{"formula": "amorphous In-Ga-Zn-O (In:Ga:Zn = 1:1:4)", "case": "O atom (bonded to 4 Zn; 3.28 Å from the defect) at an O vacancy holding two H (charge +2; as one H on metal and a hydroxyl; the missing O was bonded to 1 Ga and 2 Zn; nearest metals Ga at 1.8 Å, Zn at 1.9 Å, Zn at 2.9 Å, Ga at 3.3 Å and Zn at 3.4 Å)", "xc": "HSE06 on r2SCAN geometries", "remark": "such values missed their lab check; a learned potential made the glass", "¹⁷O quadrupolar coupling constant C_Q [MHz]": 1.49}
{"formula": "tetragonal (P42/nmc) Hf0.5Zr0.5O2 with Yb on 6.25% of the cation sites and compensating vacancies on 1.56% of the O sites", "case": "stress-free, one quasi-random Hf15Zr15Yb2O63 cell", "xc": "HSE06 on r2SCAN+rVV10 geometries", "remark": "the same calculation in r2SCAN+rVV10 missed its lab check", "energy above the polar orthorhombic phase (Pca2_1) [meV per formula unit]": 24.6}
{"formula": "pristine (0001) facet of α-phase Al₂O₃", "case": "surface Al atom (bonded to 3 O, and to O of the adsorbate; 0.4 Å above the adsorbate-free surface's top heavy atom) beside reacted acetylacetone (enol) (split into C5H7O2 (on Al) and H (on O)), coverage 0.73 per nm²", "xc": "PBEsol ΔSCF on r2SCAN+rVV10 geometries", "remark": "its calibration, in a metal, may not carry over; other products may be lower", "EB(Al 2p3/2) (adsorbate-free surface E_vac = 0, calibrated to one experimental line) [eV]": 78.48}
{"formula": "a-SiO₂ (4.1 OH/nm²)", "case": "inhibitor layer of phenylphosphonic acid (bound by PhPO3H2 + OH* → PC6H6O3* + H2O), 1.45 nm² cell", "xc": "r2SCAN+rVV10", "remark": "this method missed its lab check on layers' densities and losses; one patch of a glass that a learned potential made; the slab has a lower form", "coverage-dependent reaction energy per added molecule (0 to 0.7 molecules per nm²) [eV]": -0.96, "coverage-dependent reaction energy per added molecule (0.7 to 1.4 molecules per nm²) [eV]": -0.76, "coverage-dependent reaction energy per added molecule (1.4 to 2.1 molecules per nm²) [eV]": -1.35, "coverage-dependent reaction energy per added molecule (2.1 to 2.8 molecules per nm²) [eV]": -0.48, "coverage-dependent reaction energy per added molecule (2.8 to 3.4 molecules per nm²) [eV]": -0.36, "coverage-dependent reaction energy per added molecule (3.4 to 4.1 molecules per nm²) [eV]": 0.06}
{"formula": "wurtzite GaN", "sg": "P63mc", "case": "interstitial P", "xc": "DFT-r2SCAN", "remark": "the spin is unsure; a lower state may be missing", "number of singly occupied orbitals in the +3 charge state": 0.0, "number of singly occupied orbitals in the +1 charge state": 0.0, "number of singly occupied orbitals in the 0 charge state": 1, "number of singly occupied orbitals in the -1 charge state": 0.0, "local magnetic moment on the P atom in charge state 0, within its PAW sphere [μ_B]": 0.29}
{"formula": "amorphous Ga-Zn-O with Ga:Zn = 2:1", "case": "O atom (bonded to 3 Ga; to 2 Ga without the defect; 3.22 Å from the defect) at interstitial H (charge -1; as H on metal; nearest metals Ga at 1.7 Å, Ga at 1.8 Å, Ga at 3.2 Å, Ga at 3.3 Å and Ga at 3.6 Å)", "xc": "HSE06 on r2SCAN geometries", "remark": "such values missed their lab check; a learned potential made the glass; usually not the lowest form at this charge; includes a lasting rearrangement of the glass", "¹⁷O quadrupolar coupling constant C_Q [MHz]": 5.64}
{"formula": "a-HfSiO₄", "case": "reaction Hf-O + H2 → Hf-H + H-O of one molecule with one Hf-O bond, at one 2.06 Å bond picked as typical, with the attacked Hf bonded to 6 O, and the leaving O to 3 Hf at angles of 111° and 115° to the bond", "xc": "r2SCAN+rVV10", "remark": "this method missed its lab check on reaction energies; a learned potential made the glass; other bonds change too; the search is unsure in glasses with a metal; the attacked bond doesn't fully break", "ΔG of reaction at 25 °C, 1 bar per gas [eV]": 1.76, "ΔG of reaction at 400 °C, 1 bar per gas [eV]": 2.26, "ΔG of reaction at 900 °C, 1 bar per gas [eV]": 2.93}
{"formula": "interstitially incorporated Cu in amorphous LaAlO₃", "case": "mean over cells' lowest sites", "xc": "HSE06 on r2SCAN geometries", "remark": "not checked against measurements; a learned potential made the glass", "(2+/+) defect level above the top of the valence band [eV]": 1.96, "(+/−) defect level above the top of the valence band [eV]": 3.99}
{"formula": "the gas-phase dissociation ZrF4(NCMe) → ZrF3(NCMe) + F", "case": "NCMe: acetonitrile", "xc": "B2GP-PLYP-D3(BJ)//ωB97X-D3(BJ)", "remark": "not checked against measurements", "0 K bond dissociation energy [eV]": 6.75}
{"formula": "gas-phase DEA reaction TaCl₄(OSiH₃) + e⁻ → TaCl₃(OSiH₃) + Cl⁻", "xc": "PBE0-D3(BJ)//ωB97X-D3(BJ)", "remark": "not checked against measurements", "thermodynamic energy threshold E_thr at 0 K [eV]": 0.35}
{"formula": "interstitial H near the interface of SiO₂ on the polar faces of 4H-SiC", "case": "1.2 Å into the amorphous SiO2 from interface 1, the Si face, (0001), of 4H-SiC against SiO2, bonded to 1 C at charge +2, bonded to 1 Si at charge -1", "xc": "DFT-r2SCAN", "remark": "one site in one model; the same calculation in HSE06 missed its lab check", "(+1/0) charge transition level above the VBM of 4H-SiC [eV]": 1.19}
{"formula": "fragmentation of gaseous IrH(PF₃) into IrH and PF₃⁻ upon electron capture", "xc": "CCSD(T)//ωB97X-D3(BJ)", "remark": "not checked against measurements; includes a large, rough spin-orbit shift", "thermodynamic energy threshold E_thr at 0 K [eV]": 2.89}
{"formula": "gaseous diethoxy(methyl)silane (SiHMe(OEt)2)", "case": "O atom (bonded to C and Si; one of 2 alike), isolated molecule", "xc": "RPBE ΔSCF on r2SCAN+rVV10 geometries", "EB(O 1s) (E_vac = 0, calibrated to one experimental line) [eV]": 537.51, "O 1s CLS relative to O coordinated to 2 H in an isolated H₂O molecule [eV]": -2.39}
{"formula": "low-density amorphous InGaZnO₄ (5.24 g/cm³)", "case": "O atom (bonded to 1 Ga and 3 Zn; 3.21 Å from the defect) at interstitial H (charge +1; as a hydroxyl; nearest metals Zn at 2.4 Å, In at 2.6 Å, Zn at 2.6 Å, Zn at 2.8 Å and In at 2.9 Å)", "xc": "HSE06 on r2SCAN geometries", "remark": "such values missed their lab check; a learned potential made the glass", "¹⁷O quadrupolar coupling constant C_Q [MHz]": 3.55}
{"formula": "substitutional Al on Sc sites at the Al₃Sc(111)/TiN(111) interface (N-terminated TiN)", "case": "one antisite atom per 0.87 nm², matched at 1:4 surface cells, rotated by 0°, TiN strained by -3.4% and -3.4%", "xc": "RPBE", "remark": "not checked against measurements; an idealized interface, with no sites tried inside the TiN", "energy change on moving the solute from a substitutional site in bulk Al₃Sc to the most stable segregation site [eV]": -1.00}
{"formula": "Si(100)-(2×1), with one OH and one H on each dimer, and every OH on the same side of the row", "case": "band of the antisymmetric C-H stretch of CH2 bonded to C and N (the lower in wavenumber of 2 such; one mode per cell) at the reacting site after the step O-H* + Hf(NEtMe)4 → O-Hf(NEtMe)3* + HNEtMe, 1.2 nm² cell", "xc": "DFT-PBEsol", "remark": "the product may have lower forms", "harm. freq. [1/cm]": 2867}